Simulation summary

compound  symmetry  functional  result
TaAsBr  P-6m2  r2SCAN meta-GGA  electronic density of states near the Fermi level (within about 0.2 eV) 0.531 states/eV per atom
K2Sr3La2O7  Immm  DFT (PBEsol)  lattice parameter a 3.758 Å; b 4.971 Å; length of lattice vector c 27.13 Å; crystal density 4.788 g/cm3; mean nearest-neighbor separation 2.404 Å; shortest O nearest-neighbour distance 2.288 Å